Computed values

According to PBEsol, a substitutional indium impurity at the tin site (InSn) in Gd3SnO (C222) (1 in every 6 substituted) has an average DOS within approximately ±0.4 eV of the Fermi level of 1.344 states/eV per atom, a net spin magnetisation per cell of 0.091 μB, a maximum site-projected spin moment of 6.913 μB and a near-E_F spin polarization of -0.19 %.
According to LDA+SOC, the (101) surface of FeIn2S4 (I-42m) (4.9 Å film) (remark: doubtful: it includes the strain energy of another functional's geometry) has a γ_surf of 0.4 J/m^2.
At the HSE06 level, Pd2NiSiGe3 (Cm) (remark: doubtful: it includes the strain energy of another functional's geometry) shows a formation enthalpy of -0.3 eV atom⁻¹.
At the optB86b-vdW level, a (001) film of TiNiCu2 (about 10 Å thick ({001} on the underlying tetragonal axes), with Ag for the outermost Cu) shows a workfunction of 4.4 eV.
According to HSE06, a (100) surface slab of CuGa2AsTe2 (film thickness ~10 Å, plane indexed on the ordered lattice, Sb replacing the outermost As atoms) has a calculated E_gap of 0.4 eV.
At the HISS level, the (010) surface of Ag5In2Sn2 (P-1) (10.2 Å film) shows a calculated E_gap of 0.0 eV.
According to PET-OMat-S (machine-learned potential), GaGe2Sb (I-42d) has an average volume per atom of 27 Å3/atom.
At the TM level, a neutral nitrogen interstitial (N_i) in Y9Al3N2 (P-3m1) (simulation box of 28 atoms) shows an average DOS within approximately ±0.4 eV of the Fermi level of 0.542 states/eV per atom.